Task: estimate the r2SCAN result for BaHg2Tl2 in P42/mnm (r2SCAN structure).
Answer: G/A (ballistic) across (001) 0.287 ×10¹⁵ S/m², G/A (ballistic) across (100) 0.201 ×10¹⁵ S/m², G/A (ballistic) across (110) 0.204 ×10¹⁵ S/m², G/A (ballistic) across (101) 0.281 ×10¹⁵ S/m² and G/A (ballistic) across (111) 0.272 ×10¹⁵ S/m²

Q: What does HSE06 give for defect complex of an oxygen vacancy and an added hydrogen atom near the a-SiO2/a-InGaZnO4 heterointerface (model 2) (3.4 Å into the amorphous InGaZnO4 from interface 2) (remark: one site in one model; a metastable level; the glass itself may hold the carrier; the passivant doesn't stay bonded at the defect; includes a wider rearrangement of the stack; its depth differs with its charge; this method missed its lab check)?
A: The defect level (+3/+2) above EV of a-InGaZnO4 is 2.55 eV.

Task: estimate the rev-vdW-DF2//r2SCAN+rVV10 result for the reaction O-[C6H11]* + MoCl5 → O-MoCl4* + [C6H11]Cl at a full inhibitor layer of 3-hexyne (bound by hexyne + H* → C6H11*; 2.5 per nm²) on amorphous HfO2 with 6.7 OH per nm² (1.19 nm² cell) (remark: not checked against measurements; an unconfirmed saddle; one patch of a glass that a learned potential made; the adsorbed precursor is ionized, so this holds only at about one per cell).
Answer: energy barrier with respect to the adsorbed state 1.35 eV

Q: What does r2SCAN+rVV10 give for (10-10)-oriented wurtzite ZnO with 6.0 HBr/nm² adsorbed on a previously adsorbate-free surface (1.34 nm² cell) (remark: a rebuilt layer, which a real surface needn't reach; from a provisional projection)?
A: The average Br–Zn ICOHP of added Br bonded to 1 Zn is -2.20 eV and the ICOBI bond index of the Br–Zn bonds, averaged over added Br with Zn coordination number 1 is 0.37.

Task: estimate the transition-state theory on ωB97M(2)//PBE0-D3(BJ) result for the gas-phase reaction SnI4 + H2S → SnI3(SH) + HI (remark: not checked against measurements; the barrier from the reactants' complex may be much higher).
Answer: decadic logarithm of the rate per molecule (s⁻¹) at T = 200 °C with 100 Pa of the co-reactant -9.0, decadic logarithm of the rate per molecule (s⁻¹) at T = 300 °C with 100 Pa of the co-reactant -6.8 and decadic logarithm of the rate per molecule (s⁻¹) at T = 400 °C with 100 Pa of the co-reactant -5.3

Task: estimate the r2SCAN result for an O atom (neighbours Ga at 1.83 Å (which has 4 O), Ga at 1.89 Å (5 O), Ga at 1.95 Å (5 O)) in a-InGaZnO4 at a low density of 5.24 g/cm³ (defect-free, quenched sample 1) (remark: not checked against measurements; a learned potential made the glass).
Answer: initial-state O 1s core-level binding energy shift relative to the O average in the defect-free film -0.06 eV

Q: What does r2SCAN give for a Zn atom (bonded to 4 O; to 5 O without the defect; 2.37 Å from the defect) at an O vacancy (charge 0; the missing O was bonded to 1 In, 1 Ga and 1 Zn; nearest metals Ga at 1.4 Å, In at 1.8 Å, Zn at 2.4 Å, Zn at 3.2 Å and Zn at 3.3 Å) in amorphous In-Ga-Zn oxide (In:Ga:Zn = 1:1:2) (remark: not checked against measurements; a learned potential made the glass; with the core hole its sign may differ)?
A: The initial-state Zn 1s core-level binding energy shift relative to the Zn average in the defect-free film is 0.26 eV and the initial-state ΔBE(Zn 1s) vs. the same atom without the defect is 0.39 eV.

Task: estimate the RPBE//r2SCAN+rVV10 result for the reaction Sn (second layer) + Si (top layer) → Sn (top layer) + Si (second layer) (direct exchange between the top two layers; the two bonded atoms swap places directly, with no adatom or vacancy to help) on biaxially strained (−1.5%) clean Si(001)-(2×1) (2.29 nm² cell) (remark: not checked against measurements; a bare dimer is flat rather than buckled in some state; a spin crossing wasn't calculated; a structure isn't fully relaxed; its electronic state is in doubt).
Answer: activation barrier 0.69 eV, reverse barrier height with respect to an intermediate 1.23 eV and overall energy barrier (largest rise from any state to a later one) 0.95 eV

Q: What does rev-vdW-DF2//r2SCAN+rVV10 give for the reaction O-[C4H12NSi]* + Hf(MeCp)2Me2 → O-Hf(MeCp)2Me* + [C4H12NSi]Me (Hf(MeCp)2Me2 = dimethylbis(methylcyclopentadienyl)hafnium) at a full inhibitor layer of bis(dimethylamino)dimethylsilane (bound by SiMe2(NMe2)2 + H* → SiC4H12N* + C2H7N; 2.1 per nm²), less one molecule per cell, on amorphous SiO2 with 4.1 OH/nm² (1.45 nm² cell) (remark: not checked against measurements; one patch of a glass that a learned potential made; the reference layer relaxed to a lower form; the slab has a lower form)?
A: The ΔEr for forming the adsorbed products from the non-interacting reactants is 0.35 eV and the ΔE, separated reactants → separated products is -0.39 eV.

Q: What does HSE06 give for indium-site zinc (ZnIn) in indium nitride?
A: The shortest Zn–N bond length, q = -1 is 2.08 Å and the off-center distance of the Zn dopant, charge state -1 is 0.01 Å.

Q: What does r2SCAN+rVV10//rev-vdW-DF2 give for solid B3N3H3Br3 (SMILES BrB1NB(Br)NB(Br)N1) (molecular crystal, space group Pnma, 4 formula units per primitive cell) (remark: the same calculation in rev-vdW-DF2 missed its lab check on differences between like compounds; melting and decomposition are ignored)?
A: The log10 vapour pressure (Pa) at 25 °C is -1.1, the log10 vapour pressure (Pa) at 50 °C is 0.1, the log10 vapour pressure (Pa) at 100 °C is 2.1, the log10 vapour pressure (Pa) at 150 °C is 3.5 and the sublimation point at 1 Torr is 375 K.

Q: What does PBEsol give for the [11-2]-oriented open step edge on the (111) face of cobalt disilicide (fluorite structure, unreconstructed, terrace ending in a whole Si-Co-Si layer, one layer high, from the vicinal (375) surface with terraces 9.4 Å wide, lowest-energy edge termination in PBEsol at midway chemical potentials, whose least coordinated atom is Si with 5 neighbours, with 1 more Si atom per period than the crystal and its terraces would have, mean over the Co atoms with 7 neighbours within 2.76 Å)?
A: The outward relaxation perpendicular to the vicinal surface relative to the bulk-terminated position is 0.04 Å, the mean signed deviation of bond lengths from their bulk values is -0.4 % and the εd − EF (occupied states only) is -2.19 eV.

Q: What does r2SCAN with semicore states give for an O atom (bonded to 2 Ga and 1 Zn at 1.84 to 1.95 Å) (the lower in coupling of 2 such) in amorphous ternary oxide containing gallium and zinc in a mole ratio of 1 to 1 (defect-free, quenched sample 2) (remark: such values missed their lab check; a learned potential made the glass)?
A: The ¹⁷O quadrupole coupling C_Q (eQV_zz/h) is 4.83 MHz.

Task: estimate the rev-vdW-DF2 result for the reaction Ru(C2H5)Cp(CO)2* → Ru(C2H4)Cp(CO)2* + H* on Ru(0001) precovered with 5.0 O per nm² (1.59 nm² cell) (remark: this method missed its lab check on clean surfaces' barriers).
Answer: forward barrier Ea,fwd, referenced to the adsorbed reactant 0.80 eV, transition-state energy referenced to the vapor-phase reactant -1.39 eV and TS energy shift, covered minus clean surface, gas-referenced 0.72 eV

Task: estimate the ωB97M(2) with measured sublimation enthalpies and rev-vdW-DF2's formation energy of the solid result for the reaction IrH(PF3)4(g) + SiH2Cl2(g) → IrSi(s) + 4 PF3(g) + 1/2 H2(g) + 2 HCl(g) (remark: the same calculation in ωB97M-V missed its lab check).
Answer: reaction enthalpy at 298 K 3.13 eV

Task: estimate the r2SCAN result for the substitutional Al-Mn pair (both on Cu sites) in copper in Fm-3m (108-site supercell) (remark: this method missed its lab check on indium's pairs in Cu and Ag).
Answer: E_bind for the most energetically favourable geometry found (positive if bound) 0.022 eV